Calculated properties

Formula & Case & Functional & Remark & Adsorption-induced vacuum level shift ΔE_vac (relative to the surface without adsorbate) [eV] \\
\hline
(101)-oriented α-cristobalite SiO2 with a single-silanol surface concentration of 4.9 × 10¹⁴ cm⁻² & adsorbed product of the step Ru(chd)(CO)3 → Ru(chd)(CO)2* + CO (chd = 1,3-cyclohexadiene), 0.61 nm⁻² coverage & r2SCAN on r2SCAN+rVV10 geometries & the product may have lower forms & -0.26 \\
clean α-Al2O3(0001) surface & reacted HfI4 (split into HfI3 (on Al and O) and I (on Al)), 0.73 nm⁻² coverage & r2SCAN on r2SCAN+rVV10 geometries & other products may be lower & 0.44 \\
clean m-HfO2(-111) & adsorbed product of the step Hf(NEtMe)4 → Hf(NEtMe)3* + NEtMe*, 0.76 nm⁻² coverage & r2SCAN on r2SCAN+rVV10 geometries & the product may have lower forms & -0.88 \\
Si(100)-(2×1), with one Cl on each dimer atom & reacted HfF4 (turned into ClF4Hf (with Cl from the slab, on Si)), coverage 0.85 per nm² & r2SCAN on r2SCAN+rVV10 geometries & other products may be lower & 0.53 \\